At the ωB97M(2)//PBE0-D3(BJ) level, the gas-phase reaction Ir(Me-amd)(CO)2 + H2 → IrH(CO)2 + HMe-amd (Me-amd: N,N'-dimethylacetamidinato) (remark: not checked against measurements) shows a heat of reaction at 298 K (ΔH, negative if exothermic) of 188.9 kJ/mol.
According to PBE0-D3(BJ)//ωB97X-D3(BJ), the gas-phase ligand exchange MoCl4 + AlH(CH3)2 → MoHCl3 + Al(CH3)2Cl (remark: not checked against measurements) has a heat of reaction ΔH at 298 K of -65.0 kJ/mol.